Computed values

- Sc4O4SeS2 (space group #38): r2SCAN shear modulus μ 52 GPa, modulus of elasticity in tension 136 GPa
- Nb4SiC3 MAX phase: r2SCAN shear modulus μ 135 GPa, modulus of elasticity in tension 345 GPa